Computed values

trigonal Te [P3$_2$21, No. 154] was studied in HSE06 (remark: doubtful: it relaxed to a cell whose proportions differ from the given one's by over 8%), where its min. optical phonon freq. at Γ (imag. as negative) equals 83.09 cm-1.